AlPt$_{2}$ (No. 62), Pd substitutional on Pt (Pd$_{Pt}$) (site 2 of 2), Pd doping level: 6.25% by HSE06 → N(E) within ~0.4 eV of E$_{F}$ 0.275 states/eV per atom
Al$_{3}$Cd$_{2}$MgSc$_{2}$ (No. 71) by r2SCAN → N(E) within ~0.4 eV of E$_{F}$ 0.446 states/eV per atom
Pt2Sn3 (P63/mmc), V substituting for Sn (6-fold site), 16.7% V by N12 → N(E) within ~0.4 eV of E$_{F}$ 0.598 states/eV per atom, spin polarization P close to the Fermi level 22.64 %, net spin magnetic moment per cell 0.984 μB, maximum local spin moment 1.197 μB
Co$_{3}$Rh$_{3}$TiW (No. 115), neutral Co-site vacancy (V$_{Co}$) (next to 4 Co, 4 Rh and 4 W), 32 atoms per supercell by HSE06 → N(E) within ~0.4 eV of E$_{F}$ 0.410 states/eV per atom
Co$_{4}$CuPt$_{5}$ (No. 123), Fe substitutional on Co (Fe$_{Co}$) (site 2 of 2), Fe doping level: 25% by r2SCAN → N(E) within ~0.4 eV of E$_{F}$ 0.718 states/eV per atom, spin polarization P close to the Fermi level -54.82 %, net spin magnetic moment per cell 11.06 μB, maximum local spin moment 3.283 μB
AgTi$_{3}$ (No. 129) by PBEsol → N(E) within ~0.4 eV of E$_{F}$ 1.148 states/eV per atom
PtSe$_{3}$TaTe (No. 8) by HSE06+D3(BJ) → N(E) within ~0.4 eV of E$_{F}$ 0.367 states/eV per atom, G$_{H}$ 30.02 GPa, Hill-averaged Young's modulus 75.46 GPa, Poisson's ratio (Hill) 0.257
MoTaW$_{2}$ (No. 99), neutral Mo-site vacancy (V$_{Mo}$), 32 atoms per supercell by PBEsol → N(E) within ~0.4 eV of E$_{F}$ 0.562 states/eV per atom
BiSe$_{5}$Y$_{6}$ (No. 12), neutral N at an interstitial site (N$_{i}$), 36 atoms per supercell by r2SCAN → N(E) within ~0.4 eV of E$_{F}$ 0.398 states/eV per atom
CaO$_{6}$Pb$_{2}$Pt (No. 65), neutral H at an interstitial site (H$_{i}$), 30 atoms per supercell by r2SCAN → N(E) within ~0.4 eV of E$_{F}$ 0.090 states/eV per atom
Al$_{3}$Nb$_{5}$ (No. 140) by HSE06 → N(E) within ~0.4 eV of E$_{F}$ 0.519 states/eV per atom
PtRh$_{2}$Ru (No. 139) by r2SCAN+SOC → N(E) within ~0.4 eV of E$_{F}$ 1.126 states/eV per atom
Cu4Zn3 (I4/mmm), neutral Cu-on-Zn antisite (next to 10 Cu and 4 Zn), 35-atom cell by r2SCAN → N(E) within ~0.4 eV of E$_{F}$ 0.266 states/eV per atom
Ru2Si (Pnma) by PBEsol → N(E) within ~0.4 eV of E$_{F}$ 0.779 states/eV per atom
hcp Co (P63/mmc), Ge substituting for Co, 6.25% Ge by rVV10 → N(E) within ~0.4 eV of E$_{F}$ 1.054 states/eV per atom, spin polarization P close to the Fermi level -40.71 %, net spin magnetic moment per cell 21.61 μB, maximum local spin moment 1.544 μB
TaIr5 (Cmmm), neutral Ir vacancy (site 2 of 3), 36-atom cell by HSE06 → N(E) within ~0.4 eV of E$_{F}$ 0.500 states/eV per atom